Formula & Space group & Theory & Mean atomic volume [A^3/atom] \\
\hline
La3Cu2Ga7 & R-3m & r2SCAN meta-GGA & 19 \\